Calculated properties

PBEsol gives a Sn substitutional on Ge (Sn_Ge) (6-fold site) in Ta10Ge7 in P-31m (1/14 substitution) a substitution energy E_sub of 2.36 eV.